Relaxed structures from a DFT study of Ni on Ga's site at the perfect screw dislocation in GaAs (F-43m)

They can include metastable forms and reference structures, such as a clean host or a free molecule. Learned potentials proposed many of the starting structures, and made any amorphous part.

The defect in the dipole's cell (As288Ga287Ni, net moment 1 μB), relaxed in r2SCAN:
576
Lattice="21.2493 -19.6576 2.0034 20.655 19.6576 -2.0062 0 0 16.0337" pbc="T T T"
Ga 30.109 10.233 -0.979
As 27.778 9.469 -0.766
Ga 13.839 6.89 -0.674
As 13.843 9.344 -0.742
As 25.463 6.204 -0.592
Ga 16.156 10.179 -0.597
Ga 23.126 10.255 -0.576
As 16.153 12.634 -0.559
Ga 25.431 13.556 -0.598
As 18.511 6.124 -0.506
Ga 20.821 6.965 -0.495
As 20.81 9.42 -0.534
As 23.116 12.713 -0.511
Ga 18.462 13.475 -0.475
Ga 18.541 3.671 -0.36
As 18.439 15.929 -0.327
Ga 20.739 16.782 -0.298
Ga 16.432 0.381 -0.041
Ga 23.298 0.445 -0.004
Ga 40.729 0.401 0.024
As 20.661 19.231 -0.032
As 27.722 -0.26 0.075
Ga 5.789 0.483 0.112
Ga 29.994 0.565 0.276
As 25.698 -3.628 0.413
Ga 14.125 -2.954 0.385
As 5.688 2.923 0.386
Ga 35.978 3.61 0.427
Ga 27.985 -2.724 0.535
As 33.668 2.737 0.594
Ga 8.003 3.697 0.622
As 11.855 -3.881 0.694
As 8.008 6.164 0.738
As 30.4 -6.937 0.846
Ga 11.813 -6.297 0.771
Ga 31.284 6.944 0.893
As 10.334 9.405 0.988
As 31.288 9.405 0.975
As 9.461 -6.969 1.116
Ga 10.328 6.943 1.067
Ga 32.708 -6.138 1.207
As 28.934 6.239 1.195
Ga 12.665 10.177 1.213
As 32.688 -3.654 1.304
As 12.727 2.786 1.334
Ga 28.923 3.81 1.253
Ga 26.617 10.275 1.284
As 15.017 6.092 1.376
Ga 24.304 6.984 1.433
As 17.324 9.379 1.425
As 24.299 9.444 1.413
As 26.616 12.738 1.358
Ga 14.979 13.452 1.43
Ga 7.042 -2.768 1.526
As 26.647 2.812 1.45
Ga 15.031 3.634 1.523
As 21.99 6.154 1.517
Ga 17.332 6.923 1.474
Ga 19.637 10.217 1.472
As 19.625 12.672 1.524
Ga 21.935 13.51 1.518
As 4.74 -3.641 1.582
Ga 35.023 -2.923 1.585
As 10.714 -0.568 1.662
As 19.711 2.85 1.679
Ga 22.015 3.698 1.654
As 21.9 15.964 1.678
As 34.876 -0.479 1.905
Ga 12.948 0.37 1.921
As 17.508 -0.452 2.028
As 24.538 -0.31 2.021
Ga 2.283 0.438 2.003
Ga 19.803 0.402 1.974
Ga 37.206 0.374 2.005
Ni 26.712 0.543 2.017
As 6.958 -0.332 2.096
As 20.006 -16.806 2.291
Ga 22.309 -15.952 2.308
As 22.226 -3.663 2.3
Ga 17.573 -2.903 2.279
As 22.283 -13.497 2.446
As 19.932 -6.976 2.447
As 15.271 -3.752 2.407
Ga 24.528 -2.764 2.357
As 37.164 2.815 2.383
Ga 4.533 3.732 2.408
Ga 17.625 -12.74 2.49
Ga 24.594 -12.659 2.521
As 17.622 -10.281 2.543
Ga 19.937 -9.435 2.494
Ga 15.28 -6.206 2.541
Ga 22.244 -6.123 2.454
As 15.308 -13.583 2.586
As 24.592 -10.2 2.552
As 26.909 -6.899 2.618
As 29.258 -3.624 2.635
Ga 10.613 -2.915 2.613
Ga 26.904 -9.356 2.687
As 9.175 3.014 2.724
Ga 32.449 3.62 2.729
Ga 12.964 -9.48 2.756
As 12.968 -7.03 2.772
Ga 29.239 -6.094 2.796
As 32.467 6.089 2.827
Ga 29.951 0.573 2.886
Ga 30.109 10.239 3.032
Ga 9.077 0.609 3.07
As 11.522 6.111 3.14
As 33.917 -7.029 3.203
Ga 8.289 -6.102 3.184
As 30.092 2.986 3.221
Ga 11.524 3.643 3.233
Ga 13.84 6.919 3.338
Ga 27.783 6.989 3.257
As 13.83 9.38 3.27
As 27.781 9.45 3.257
As 8.315 -3.631 3.36
Ga 31.551 -2.904 3.372
As 25.483 6.123 3.406
Ga 16.151 10.191 3.411
Ga 23.123 10.244 3.432
As 16.142 12.647 3.448
Ga 25.427 13.545 3.403
Ga 25.499 3.635 3.506
As 18.503 6.112 3.501
Ga 20.816 6.954 3.511
As 20.807 9.411 3.473
As 23.114 12.702 3.494
Ga 18.454 13.484 3.535
As 36.218 -3.752 3.568
Ga 3.544 -2.835 3.646
As 16.218 2.811 3.587
Ga 18.53 3.656 3.647
Ga 38.519 -2.905 3.694
As 23.177 2.869 3.675
As 18.424 15.939 3.685
Ga 20.726 16.789 3.716
As 27.82 -0.446 3.83
As 38.45 -0.453 3.944
Ga 23.257 0.414 3.949
As 3.387 -0.395 3.99
As 20.97 -0.428 3.997
Ga 16.269 0.372 3.971
Ga 40.744 0.402 3.999
As 20.635 19.238 3.992
As 13.939 -0.482 4.073
Ga 5.654 0.439 4.076
Ga 33.865 0.365 4.054
As 23.48 -16.771 4.288
Ga 18.822 -15.999 4.326
As 18.738 -3.728 4.298
Ga 21.039 -2.875 4.268
As 31.62 -0.56 4.326
Ga 18.761 -6.18 4.444
As 25.707 -3.638 4.41
Ga 14.079 -2.927 4.392
As 5.709 2.908 4.396
Ga 35.971 3.63 4.449
As 18.798 -13.542 4.473
As 25.76 -13.472 4.531
Ga 21.111 -12.697 4.458
As 21.103 -10.239 4.501
Ga 23.418 -9.398 4.539
As 16.452 -7.023 4.53
As 23.411 -6.94 4.482
Ga 28.03 -2.808 4.528
Ga 14.137 -12.77 4.636
Ga 16.454 -9.478 4.564
Ga 25.724 -6.096 4.579
As 33.663 2.782 4.633
Ga 28.074 -12.652 4.704
As 14.142 -10.316 4.709
As 28.075 -10.2 4.713
As 11.745 -3.664 4.68
Ga 7.997 3.834 4.683
Ga 11.758 -6.15 4.772
As 7.986 6.256 4.762
Ga 30.401 -9.422 4.943
As 30.41 -6.968 4.864
Ga 31.278 6.93 4.897
As 10.337 9.414 5.002
As 31.286 9.393 4.978
As 9.45 -6.953 5.131
Ga 10.333 6.957 5.075
Ga 32.762 -6.295 5.205
As 28.959 6.147 5.224
As 32.804 -3.88 5.282
Ga 28.949 3.677 5.331
Ga 12.664 10.184 5.257
Ga 26.605 10.278 5.286
As 12.72 2.737 5.373
As 15.011 6.074 5.381
Ga 24.308 6.951 5.427
As 17.321 9.376 5.428
As 24.3 9.419 5.408
As 26.6 12.732 5.367
Ga 7.061 -2.812 5.5
Ga 15.028 3.609 5.538
As 21.988 6.147 5.52
Ga 17.327 6.916 5.481
Ga 19.636 10.215 5.476
As 19.628 12.673 5.527
Ga 14.979 13.447 5.453
Ga 21.941 13.515 5.521
As 4.746 -3.658 5.582
Ga 35.071 -2.954 5.591
As 26.643 2.879 5.556
Ga 9.041 0.555 5.676
As 19.711 2.847 5.683
Ga 22.015 3.693 5.661
As 21.912 15.972 5.678
Ga 26.729 0.432 5.842
As 35.126 -0.504 5.926
Ga 19.791 0.399 5.949
As 17.506 -0.461 5.974
As 6.833 -0.39 6.026
As 24.42 -0.391 6
Ga 2.275 0.438 6.049
Ga 37.37 0.377 6.012
Ga 12.853 0.33 6.136
As 20.005 -16.809 6.294
Ga 22.307 -15.96 6.31
As 22.208 -3.685 6.311
Ga 17.563 -2.909 6.273
As 15.263 -3.761 6.387
Ga 24.513 -2.832 6.353
As 37.188 2.811 6.381
Ga 4.529 3.73 6.391
As 22.284 -13.504 6.452
Ga 17.625 -12.735 6.501
Ga 24.595 -12.663 6.529
Ga 19.934 -9.438 6.506
As 19.925 -6.983 6.46
Ga 15.276 -6.215 6.535
Ga 22.237 -6.139 6.464
As 15.31 -13.57 6.607
As 17.62 -10.279 6.556
As 24.587 -10.208 6.559
As 26.899 -6.932 6.62
As 29.239 -3.68 6.638
Ga 12.958 -9.486 6.729
Ga 26.905 -9.387 6.69
As 12.959 -7.03 6.719
As 9.17 2.87 6.657
Ga 29.223 -6.131 6.806
Ga 10.61 -3.016 6.827
Ga 32.425 3.637 6.775
As 32.456 6.102 6.843
As 31.645 -0.599 6.92
Ga 30.106 10.229 7.038
As 10.698 -0.59 7.086
As 11.505 6.106 7.146
Ga 8.268 -6.113 7.204
Ga 31.573 -3.024 7.179
Ga 11.479 3.642 7.21
Ga 27.774 7.011 7.234
As 33.912 -7.021 7.274
As 30.118 2.861 7.321
Ga 13.839 6.89 7.344
As 13.841 9.344 7.276
As 27.776 9.459 7.251
As 8.272 -3.654 7.4
As 25.471 6.162 7.431
Ga 16.155 10.179 7.421
Ga 23.13 10.244 7.43
Ga 25.431 13.553 7.416
As 18.512 6.122 7.508
Ga 20.824 6.96 7.52
As 20.812 9.416 7.479
As 16.151 12.634 7.458
As 23.118 12.705 7.499
Ga 18.461 13.476 7.542
As 36.214 -3.758 7.606
Ga 3.56 -2.827 7.647
As 16.243 2.816 7.602
Ga 25.484 3.703 7.569
Ga 38.512 -2.907 7.718
As 23.175 2.881 7.687
Ga 18.542 3.669 7.654
As 18.437 15.93 7.691
Ga 20.738 16.783 7.719
Ga 33.8 0.326 7.857
As 38.446 -0.459 8.013
As 3.485 -0.382 8.003
As 20.932 -0.422 8.001
As 27.78 -0.399 7.973
Ga 16.433 0.38 7.974
Ga 23.226 0.432 7.956
Ga 40.728 0.402 8.038
As 20.66 19.233 7.984
As 14.191 -0.504 8.059
Ga 5.789 0.483 8.129
As 23.472 -16.768 8.299
Ga 18.832 -15.99 8.334
As 18.722 -3.721 8.304
Ga 21.025 -2.871 8.274
Ga 29.987 0.549 8.319
As 25.698 -3.659 8.419
Ga 14.124 -2.954 8.401
As 5.687 2.924 8.404
Ga 35.977 3.608 8.443
As 18.805 -13.538 8.479
As 25.762 -13.472 8.543
Ga 21.115 -12.696 8.464
As 21.106 -10.242 8.508
Ga 23.418 -9.401 8.549
As 16.438 -7.015 8.54
As 23.409 -6.948 8.492
Ga 18.75 -6.176 8.452
Ga 28.011 -2.812 8.515
Ga 14.127 -12.749 8.65
Ga 16.444 -9.473 8.574
Ga 25.724 -6.111 8.584
As 33.669 2.734 8.612
Ga 8.003 3.698 8.64
Ga 28.069 -12.631 8.749
As 14.122 -10.286 8.718
As 28.075 -10.182 8.74
As 11.854 -3.883 8.71
Ga 11.811 -6.299 8.788
As 8.008 6.165 8.757
As 30.405 -6.953 8.878
Ga 31.286 6.954 8.913
Ga 30.409 -9.415 8.961
As 10.332 9.408 9.017
As 31.291 9.412 8.993
As 9.46 -6.973 9.132
Ga 10.327 6.944 9.089
Ga 32.713 -6.151 9.226
As 28.941 6.251 9.22
Ga 12.665 10.174 9.234
As 32.702 -3.668 9.322
Ga 28.951 3.829 9.294
Ga 26.617 10.277 9.298
As 12.728 2.785 9.351
As 15.018 6.091 9.393
Ga 24.304 6.991 9.442
As 17.325 9.378 9.441
As 24.299 9.448 9.422
As 26.617 12.739 9.373
Ga 7.042 -2.769 9.542
Ga 15.033 3.633 9.54
As 21.991 6.153 9.533
Ga 17.334 6.922 9.49
Ga 19.638 10.216 9.486
As 19.625 12.671 9.539
Ga 14.979 13.45 9.45
Ga 21.937 13.509 9.529
As 4.74 -3.643 9.598
Ga 35.033 -2.926 9.604
As 26.663 2.902 9.572
As 10.717 -0.568 9.68
As 19.711 2.85 9.696
Ga 22.013 3.698 9.676
As 21.9 15.963 9.692
As 34.892 -0.481 9.918
Ga 12.952 0.37 9.939
Ga 26.607 0.439 9.93
As 17.506 -0.453 10.047
As 24.342 -0.396 10.015
Ga 2.282 0.439 10.02
Ga 19.798 0.404 9.996
Ga 37.217 0.375 10.019
As 6.959 -0.333 10.112
As 20.005 -16.806 10.306
Ga 22.308 -15.952 10.323
As 22.197 -3.69 10.314
Ga 17.573 -2.904 10.298
As 15.271 -3.751 10.424
Ga 24.498 -2.836 10.356
As 37.169 2.816 10.398
Ga 4.533 3.733 10.425
As 22.282 -13.498 10.462
Ga 17.623 -12.743 10.507
Ga 24.594 -12.659 10.537
Ga 19.931 -9.443 10.511
As 19.921 -6.987 10.463
Ga 22.231 -6.142 10.469
As 15.307 -13.585 10.603
As 17.618 -10.285 10.56
As 24.591 -10.201 10.569
As 26.908 -6.901 10.635
Ga 15.28 -6.205 10.557
Ga 10.614 -2.914 10.63
Ga 26.904 -9.357 10.704
As 29.263 -3.621 10.65
As 9.176 3.014 10.742
Ga 32.476 3.637 10.748
Ga 12.966 -9.476 10.773
As 12.969 -7.027 10.789
Ga 29.237 -6.091 10.817
As 32.477 6.103 10.844
Ga 30.023 0.607 10.921
Ga 30.113 10.249 11.049
Ga 9.077 0.608 11.086
As 33.917 -7.032 11.227
Ga 8.29 -6.101 11.2
As 11.523 6.11 11.158
As 30.128 3.013 11.254
Ga 11.525 3.642 11.251
Ga 27.782 7.011 11.278
As 13.832 9.38 11.289
As 27.785 9.466 11.276
As 8.316 -3.63 11.377
Ga 31.564 -2.911 11.381
As 25.467 6.191 11.442
Ga 13.842 6.918 11.356
Ga 16.153 10.19 11.429
Ga 23.121 10.252 11.443
Ga 25.428 13.548 11.418
As 18.504 6.112 11.517
Ga 20.815 6.957 11.528
As 20.808 9.413 11.488
As 16.144 12.646 11.467
As 23.114 12.707 11.507
As 36.218 -3.753 11.591
As 16.219 2.81 11.604
Ga 25.484 3.738 11.552
Ga 18.456 13.483 11.552
Ga 38.52 -2.905 11.714
Ga 3.545 -2.835 11.662
As 23.184 2.891 11.699
Ga 18.53 3.656 11.666
As 18.425 15.939 11.703
Ga 20.727 16.788 11.732
As 27.913 -0.32 11.927
As 38.453 -0.453 11.963
As 3.386 -0.395 12.006
As 20.967 -0.421 12.025
Ga 16.276 0.372 11.994
Ga 23.244 0.443 12.003
Ga 40.747 0.403 12.017
As 20.635 19.238 12.01
As 13.945 -0.481 12.092
Ga 5.654 0.44 12.092
Ga 33.902 0.37 12.067
As 23.479 -16.769 12.304
Ga 18.825 -15.998 12.342
As 18.741 -3.724 12.316
Ga 21.041 -2.87 12.291
As 31.669 -0.565 12.319
As 25.691 -3.629 12.425
Ga 14.082 -2.925 12.41
As 5.709 2.909 12.413
As 18.8 -13.541 12.489
As 25.761 -13.47 12.549
Ga 21.112 -12.695 12.475
As 21.105 -10.238 12.518
As 16.454 -7.019 12.547
As 23.41 -6.936 12.499
Ga 18.763 -6.177 12.462
Ga 27.992 -2.753 12.486
Ga 35.986 3.635 12.466
Ga 16.457 -9.474 12.581
Ga 23.419 -9.394 12.556
Ga 25.724 -6.088 12.592
As 33.683 2.786 12.648
Ga 14.145 -12.761 12.654
Ga 28.074 -12.648 12.722
As 14.146 -10.309 12.726
As 28.073 -10.194 12.732
As 11.748 -3.661 12.697
Ga 7.997 3.835 12.7
Ga 11.761 -6.146 12.789
As 7.987 6.258 12.778
As 30.4 -6.943 12.894
Ga 31.284 6.941 12.912
Ga 30.395 -9.406 12.968
As 10.337 9.418 13.017
As 31.29 9.402 12.995
As 9.453 -6.945 13.149
Ga 10.333 6.959 13.091
Ga 32.759 -6.292 13.226
As 28.964 6.165 13.239
As 32.796 -3.878 13.306
Ga 12.665 10.187 13.274
Ga 26.605 10.29 13.304
As 12.721 2.735 13.389
Ga 28.955 3.698 13.351
As 15.013 6.074 13.398
Ga 24.291 7 13.45
As 17.324 9.375 13.445
As 24.291 9.454 13.432
As 26.601 12.741 13.385
Ga 7.062 -2.811 13.516
As 21.984 6.158 13.54
Ga 17.329 6.916 13.499
Ga 19.638 10.216 13.493
As 19.63 12.673 13.543
Ga 14.98 13.448 13.471
Ga 21.943 13.515 13.539
As 4.747 -3.656 13.597
Ga 35.068 -2.954 13.612
As 26.635 2.936 13.569
Ga 15.03 3.609 13.556
Ga 9.041 0.556 13.692
As 19.71 2.851 13.702
Ga 22.011 3.704 13.68
As 21.913 15.972 13.695
Ga 26.744 0.507 13.925
As 17.517 -0.457 14
As 35.135 -0.504 13.95
As 6.833 -0.389 14.042
As 24.443 -0.364 14.027
Ga 19.806 0.404 13.985
Ga 37.378 0.378 14.034
Ga 2.276 0.438 14.066
Ga 12.854 0.33 14.153
As 20.007 -16.807 14.311
Ga 22.309 -15.957 14.327
As 22.215 -3.673 14.332
Ga 17.569 -2.905 14.294
As 15.268 -3.757 14.405
Ga 24.518 -2.806 14.377
As 37.194 2.813 14.401
Ga 4.53 3.731 14.407
As 22.286 -13.501 14.469
Ga 17.631 -12.731 14.519
Ga 24.597 -12.657 14.547
Ga 19.938 -9.432 14.523
As 19.931 -6.976 14.477
Ga 22.242 -6.128 14.482
As 15.317 -13.565 14.624
As 17.625 -10.274 14.574
As 24.589 -10.201 14.577
As 26.895 -6.912 14.639
Ga 15.28 -6.211 14.553
Ga 12.963 -9.48 14.746
Ga 26.906 -9.374 14.708
As 12.962 -7.025 14.736
As 29.197 -3.591 14.65
As 9.17 2.87 14.673
Ga 29.203 -6.07 14.825
Ga 10.612 -3.014 14.843
Ga 32.442 3.647 14.783
As 31.644 -0.585 14.909
As 32.463 6.109 14.856
As 10.698 -0.589 15.102
Ga 8.269 -6.107 15.222
Ga 31.554 -3.006 15.191
Ga 11.48 3.641 15.225
As 11.507 6.104 15.159
Ga 27.775 7.024 15.249
As 33.911 -7.018 15.293
As 30.136 2.876 15.329
As 8.273 -3.65 15.417
As 36.211 -3.757 15.625
As 16.242 2.817 15.62
Ga 25.471 3.758 15.57
Ga 38.511 -2.907 15.736
Ga 3.561 -2.827 15.664
As 23.178 2.891 15.698
Ga 33.796 0.334 15.872
As 38.446 -0.46 16.036
As 3.486 -0.382 16.02
As 20.979 -0.408 16.033
As 14.19 -0.503 16.077
As 23.473 -16.767 16.317
As 18.734 -3.713 16.323
Ga 21.039 -2.856 16.3
Ga 18.837 -15.987 16.352
As 18.809 -13.535 16.497
Ga 21.119 -12.692 16.482
As 21.11 -10.236 16.526
As 23.415 -6.935 16.51
Ga 18.758 -6.168 16.47
As 25.763 -13.47 16.559
Ga 16.449 -9.467 16.591
Ga 23.422 -9.392 16.567
As 16.445 -7.01 16.557
Ga 25.727 -6.089 16.606
Ga 14.134 -12.744 16.665
As 14.127 -10.281 16.735
Ga 28.07 -12.628 16.765
As 28.075 -10.177 16.755
Ga 30.407 -9.404 16.97
